First-principles data

Calculations on a surface Al atom (bonded to 6 Ru and 4 Al, and to Al of the adsorbate; 0.1 Å below the adsorbate-free surface's top heavy atom) beside intact adsorbed AlCl3 on clean RuAl(110) slab (at a coverage of 1.00/nm²) with r2SCAN+rVV10 (remark: at best metastable, as a reacted form is lower) yield a shortest Al–Ru bond of 2.49 angstrom, a longest Al-Ru bond distance of 2.61 angstrom, a shortest Al–Al bond length of 2.83 angstrom, an Al-Al bond length (max) of 2.99 angstrom and a bond distance r(Al–Al) to the adsorbate of 2.67 angstrom.